Calculated properties

We ran r2SCAN+rVV10 on Ti(OMe)4 adsorbed on bare monoclinic HfO2(-111) (coverage 0.76 per nm², intact) and found that its shortest bond from adsorbate O to surface Hf is 2.15 Å, its shortest bond from adsorbate Ti to surface O is 1.91 Å, its largest change in Ti-O bond length on adsorption is 0.286 Å and its largest change in C-O bond length on adsorption is 0.024 Å.